Computed values

SrLaMgSbO6 (space group Pc, monoclinic) | r²SCAN | volume per atom: 12.7 Å^3/atom